Formula, Case, Method, Remark, Result
"chlorinated monoclinic HfO2(-111), with 2.3 terminal Cl and 6.9 bridging Cl per nm²", "MoF6 adsorbed, 1.31 nm² cell", r2SCAN+rVV10, includes the strain of a crowded layer, Δμ per cell on adsorption (positive for positive end outward) 0.05 e Å; ZPE correction to E_ads 0.01 eV; molar entropy of adsorption (harmonic) at 250 °C and 1 bar -138 J/(mol K)
bare TiN(100) surface, "Mo(CO)6 adsorbed on a full inhibitor layer of ethanethiol (bound by EtSH → C2H5S* + ½ H2; 5.0 per nm²), less one molecule per cell,, lateral cell area: 1.78 nm²", transition-state theory on optB88-vdW//r2SCAN+rVV10, not checked against measurements; with estimated vibrations, Arrhenius parameter E_a of molecular desorption at 250 °C 0.76 eV; log10(k_des/s⁻¹) for molecular desorption at 150 °C 9.8; log10(k_des/s⁻¹) for molecular desorption at 250 °C 11.6; log10(k_des/s⁻¹) for molecular desorption at 350 °C 12.7
bare tungsten(110), "reaction HfCp(NMe2)3 → Hf(C5H5)(NMe2)2* + NMe2* (HfCp(NMe2)3 = (cyclopentadienyl)tris(dimethylamido)hafnium) at a full inhibitor layer of (dimethylamino)dimethyl(octyl)silane (bound by SiMe2(nOct)(NMe2) → SiC11H26N* + CH3*; 1.3 per nm²), lateral cell area: 1.48 nm²", optB88-vdW//r2SCAN+rVV10, "not checked against measurements; an unconfirmed saddle; the inhibitors move aside, over an unknown barrier", "transition-state level, with the zero of energy at the separated reactants 0.69 eV; transition-state energy relative to the adsorbed state 1.90 eV; ΔE‡ shift of the TS level by the inhibitor (inhibited − uninhibited, best site on each) 2.93 eV"
amorphous SiO2 with 4.1×10¹⁴ OH/cm², "bis(N,N'-diisopropylacetamidinato)cobalt adsorbed on a full inhibitor layer of (dimethylamino)trimethylsilane (bound by SiMe3(NMe2) + H* → SiC3H9* + C2H7N; 2.8 per nm²), lateral cell area 1.45 nm², under 10 Pa of gas", transition-state theory on optB88-vdW//r2SCAN+rVV10, not checked against measurements; one patch of a glass that a learned potential made; the slab has a lower form; with estimated vibrations, "common logarithm of the fraction of sites occupied by the intact molecule at equilibrium at 250 °C, disregarding reactions -5.6"